Calculated properties

## niobium pentafluoride (space group P4/n, #85), at 6 GPa
rev-vdW-DF2 results
electron effective mass: 2.38 m0

## Sr2CoB2O6 (space group C2/m, #12), +3% biaxial strain in the (001) plane, other dimensions held
PET-OMat-S (machine-learned potential) results
strain energy: 16.63 meV/atom
mean in-plane stress σ∥ (positive = tensile): 6.897 GPa

## SrCa2Al4O9 (space group R32, #155)
MACE-MPA-0+D3(BJ) (machine-learned potential) results
Hill-averaged shear modulus GH: 68.82 GPa
aggregate Young's modulus Y (VRH): 180.9 GPa
c11: 351.1 GPa
c12: 109.7 GPa
c13: 26.45 GPa
c33: 432.8 GPa

## C4H12I4N2 (space group P-1), at 3 GPa
HSE results
longest C–X distance (X = first-shell neighbor): 1.090 angstrom
ΔV/V: -20.67 %

## SiGe (space group P6_3mc, #186)
HSE results
mass density: 3.914 g/cm³
nearest-neighbor distance averaged over all atoms: 2.401 angstrom
unit-cell parameter a: 3.920 angstrom
cell length c: 19.27 angstrom
mean bond length between the Ge site and its 4 nearest neighbours: 2.403 angstrom

## NbRu4Al3 (space group Cmmm), -0.8% biaxial strain in the (100) plane
HISS results
atomic volume: 13.5 A^3/atom

## WTa5Ti2 (space group P-4m2, #115)
GGA-PBEsol results
atomic volume: 17.3 A^3/atom

## La2Cu2O5 (space group Pbam, #55)
optB88-vdW results
computed VBM–CBM gap: 0.00 eV